Simulation summary

- HfGeTe4 (Cmc21), (110) surface, 7.7 Å film: PBE EA 4.3 eV
- Hf1 S2 Se2 Zr1, nanosheet: HSEsol EA 5.2 eV
- ordered AlAs$_{0.5}$Sb$_{0.5}$ (No. 160), (11-20)-oriented surface, 6.2 Å film: revTPSS EA 5.1 eV
- Cu3 In2 O6 Sc1 (No. 12), (010)-oriented surface, 9.8 Å film: r2SCAN+D3(BJ)-ATM EA 3.5 eV
- Ga3Sb2P (Imm2), (010) surface, 12.5 Å film: PBEsol EA 4.3 eV
- Al2 As3 Ga1 (No. 156), (11-20)-oriented surface, 10.1 Å film: PBEsol EA 4.5 eV
- TeSeO6 (C2), sheet, 2 layers: r2SCAN+D3(BJ) EA 6.5 eV
- wurtzite InP (P63mc), (11-20) surface, 14.7 Å film: HSE06@PBE EA 4.0 eV; vs measured: InP (F-43m): electron affinity 4.37 eV (approximate value)
- Pt1 S1 Se1, nanosheet: LAK EA 4.5 eV
- ordered Ga$_{0.2}$Al$_{0.8}$P (No. 44), (100)-oriented surface, 3.9 Å film: LDA EA 4.0 eV
- β-copper monochloride, (10-10)-oriented surface, 6.6 Å film: PBE EA 4.0 eV
- germanium(II) telluride, nanosheet: HSE06 EA 3.3 eV
- Bi2 Se2 Te1, neutral missing Te atom (v$_{Te}$) in a sheet, 35-atom cell: PBE EA 4.7 eV
- 3R-WS2 (R3m), sheet, 3 layers: PBE0@PBE (remark: doubtful) EA 3.3 eV
- B2 muriate of potash (No. 221), (110)-oriented surface, 13.2 Å film: r2SCAN+D4 EA 0.7 eV; vs measured: KCl (Fm-3m): electron affinity 0.413 eV
- Ag1 Br4 Sc1 (No. 10), nanosheet, 1 layer: LDA EA 4.9 eV
- CdZnTe2 (P3m1), (11-20) surface, 6.6 Å film: PBEsol EA 3.5 eV
- Ba1 F1 N1 Sr1 (No. 160), (11-20)-oriented surface, 5.8 Å film: PBE EA 1.8 eV
- anticotunnite disodium sulfide, (010)-oriented surface, 10.8 Å film: HSE06 EA 2.0 eV
- Cd2PI (R3m), (11-20) surface, 6.5 Å film: HSE06@PBE EA 3.5 eV
- As2 B1 Ga1 (No. 156), (11-20)-oriented surface, 7.4 Å film: PBE EA 4.1 eV
- ordered In$_{0.5}$Ga$_{0.5}$Se (No. 164), nanosheet, 2 layers: r2SCAN+D4 EA 4.2 eV
- AlB2P3 (Cmc21), (110) surface, 5.2 Å film: PBE0@PBE EA 4.0 eV
- wurtzite cadmium(II) telluride (No. 186), (10-10)-oriented surface, 11.9 Å film: r2SCAN EA 3.9 eV; vs measured: CdTe (F-43m): electron affinity 4.5 eV (300 K)
- Hf3 S4 Se2 (No. 12), nanosheet, 1 layer: rev-vdW-DF2 EA 5.3 eV
- 3R-molybdenum(IV) sulfide (No. 160), nanosheet, 2 layers: PBEsol (remark: doubtful) EA 4.3 eV; vs measured: MoS2 (P63/mmc): electron affinity 4 eV
- CaO, (001) film, about 14 Å thick, with Sr for the outermost Ca: RPBE EA 1.1 eV
- Al1 Ga1 O3 (No. 148), (0001)-oriented surface, 17.9 Å film: PBE0@PBE EA 2.1 eV
- Ga2 In1 N3 (No. 36), (100)-oriented surface, 10.0 Å film: PBE EA 4.9 eV
- BeZn2S2Se (Imm2), (010) surface, 5.6 Å film: PBE0@PBE EA 2.8 eV
- ordered Hf$_{0.5}$Ti$_{0.5}$O$_2$ (No. 119), (100)-oriented surface, 3.9 Å film: HSE06 EA 3.0 eV
- NaBiF4 (R-3m), (11-20) surface, 4.1 Å film: PBEsol+D3(BJ) EA 2.5 eV